DFT results

Formula, Symmetry, Method, Remark, Formation energy per atom [eV/atom]
tetragonal TiZrW2Si2, I4mm, DFT (LDA), -, -0.5
orthorhombic Au3Pd2, Immm, SevenNet-0 (machine-learned potential), -, -0.1
cubic AlNbO4, F-43m, MACE-MPA-0 (machine-learned potential), -, -2.9
orthorhombic Al2Ga2PAs3, Pmm2, DFT-PBEsol, -, -0.4
cubic Ti3Te, Pm-3n, DFT-r2SCAN, -, -0.4
monoclinic K2H2S, C2/c, r2SCAN+SOC, -, -0.8
tetragonal AgAuAlGaSe4, I-4, DFT-PBEsol, -, -0.4
tetragonal TiPtAuZn, I-4m2, MACE-MPA-0 (machine-learned potential), doubtful: it relaxed to a cell whose proportions differ from the given one's by over 8%, -0.5